DFT results

Crystal & Space group & Functional & Mean atomic volume [Å³/atom] \\
\hline
Ba2LuTaO6 & I4/mmm & r²SCAN & 14.8 \\